First-principles data

| Formula | Symmetry | Method | Electronic permittivity by r2SCAN | measured |
|---|---|---|---|---|
| SiBS3 | #147 | r2SCAN | 5.11 | - |
| Ba2Br4·H2O | #25 | r2SCAN | 3.15 | - |
| betaII-lithium zinc silicate | - | r2SCAN | 2.86 | - |
| lithium metatitanate | #36 | r2SCAN | 3.24 | - |
| Li3AlP2 | Cmce | r2SCAN | 6.29 | - |
| tungstenite (tungsten disulphide) | #194 | r2SCAN | 10.65 | WS2 (3R, R3m): electronic permittivity 6.8 (along c, 77 K, derived from reflectance at 0.83 um, liquid-nitrogen temperature) |
| rubidium actinium titanium oxide RbAcTiO4 | #129 | r2SCAN | 4.13 | - |
| Mg2ScAlO5 | R3m | r2SCAN | 3.25 | - |
| bismuth orthosilicate | #220 | r2SCAN | 3.93 | - |